DFT results

Crystal	Space group	Functional	Result
rubidium potassium magnesium chloride (Rb3K3MgCl8)	R-3m	r²SCAN+rVV10	electrons per atom (filled shells, Rb 4p) 6.0; band centre from the valence band top (filled shells, Rb 4p) -8.33 eV; electrons per atom (filled shells, K 3p) 6.0; band centre from the valence band top (filled shells, K 3p) -10.94 eV; electrons per atom (filled shells, Cl 3p) 5.8; band centre from the valence band top (filled shells, Cl 3p) -0.64 eV
Sc6SbSe2S3	C2/m	r2SCAN meta-GGA	electrons per atom (filled shells, Se 4p) 4.8; band centre from the Fermi level (filled shells, Se 4p) -4.69 eV; electrons per atom (filled shells, S 3p) 4.7; band centre from the Fermi level (filled shells, S 3p) -5.74 eV
cesium platinum antimonide (Cs2PtSb2)	Cmcm	r²SCAN+rVV10	electrons per atom (filled shells, Cs 5p) 6.0; band centre from the valence band top (filled shells, Cs 5p) -9.35 eV; electrons per atom (filled shells, Pt 5d) 9.2; band centre from the valence band top (filled shells, Pt 5d) -2.08 eV; electrons per atom (filled shells, Sb 5s) 1.7; band centre from the valence band top (filled shells, Sb 5s) -8.62 eV
V3O4F2	Pmn21	r²SCAN+U	electrons per atom (filled shells, V 3d) 3.0; band centre from the valence band top (filled shells, V 3d) -3.26 eV; electrons per atom (filled shells, O 2p) 4.9; band centre from the valence band top (filled shells, O 2p) -4.60 eV; electrons per atom (filled shells, F 2p) 5.6; band centre from the valence band top (filled shells, F 2p) -6.69 eV
nickel hafnium telluride (Ni2HfTe3)	P21/m	r²SCAN+rVV10	electrons per atom (filled shells, Ni 3d) 8.9; band centre from the Fermi level (filled shells, Ni 3d) -1.90 eV; electrons per atom (filled shells, Hf 5d) 3.1; band centre from the Fermi level (filled shells, Hf 5d) -2.85 eV; electrons per atom (filled shells, Te 5s) 1.8; band centre from the Fermi level (filled shells, Te 5s) -11.52 eV
La2ZnCrO6	P-1	r²SCAN+U	electrons per atom (filled shells, La 5d) 1.1; band centre from the valence band top (filled shells, La 5d) -3.09 eV; electrons per atom (filled shells, La 4f) 0.2; band centre from the valence band top (filled shells, La 4f) -2.17 eV; electrons per atom (filled shells, Zn 3d) 9.9; band centre from the valence band top (filled shells, Zn 3d) -4.73 eV
TiGeSi	C2/c	r2SCAN meta-GGA	electrons per atom (filled shells, Si 3p) 2.8; band centre from the Fermi level (filled shells, Si 3p) -3.82 eV
C18H16	C2/c	r²SCAN+rVV10	electrons per atom (filled shells, C 2p) 3.1; band centre from the valence band top (filled shells, C 2p) -5.66 eV; electrons per atom (filled shells, H 1s) 0.7; band centre from the valence band top (filled shells, H 1s) -6.03 eV
rubidium uranium telluride (Rb3UTe4)	P2/c	r²SCAN+rVV10	electrons per atom (filled shells, Rb 4p) 6.0; band centre from the valence band top (filled shells, Rb 4p) -10.70 eV; electrons per atom (filled shells, U 6d) 2.6; electrons per atom (filled shells, U 5f) 2.9; band centre from the valence band top (filled shells, U 5f) -0.54 eV; electrons per atom (filled shells, Te 5s) 1.7
Y6CoPd2	P21/c	r2SCAN meta-GGA	electrons per atom (filled shells, Y 4d) 2.0; band centre from the Fermi level (filled shells, Y 4d) -1.69 eV; electrons per atom (filled shells, Co 3d) 8.0; band centre from the Fermi level (filled shells, Co 3d) -1.84 eV; electrons per atom (filled shells, Pd 4d) 9.3; band centre from the Fermi level (filled shells, Pd 4d) -3.63 eV
bismuth platinum aluminum oxide (BiPtAlO6)	P-31c	r2SCAN meta-GGA	electrons per atom (filled shells, Bi 6s) 1.2; band centre from the Fermi level (filled shells, Bi 6s) -9.89 eV; electrons per atom (filled shells, Bi 6p) 1.1; band centre from the Fermi level (filled shells, Bi 6p) -5.36 eV; electrons per atom (filled shells, Pt 5d) 7.5; band centre from the Fermi level (filled shells, Pt 5d) -4.14 eV
barium gadolinium oxide (Ba2Gd2O5)	P4mm	r2SCAN meta-GGA	electrons per atom (filled shells, Ba 5p) 5.9; band centre from the valence band top (filled shells, Ba 5p) -11.42 eV; electrons per atom (filled shells, Gd 5d) 1.4; band centre from the valence band top (filled shells, Gd 5d) -2.16 eV; electrons per atom (filled shells, Gd 4f) 7.1; band centre from the valence band top (filled shells, Gd 4f) -2.18 eV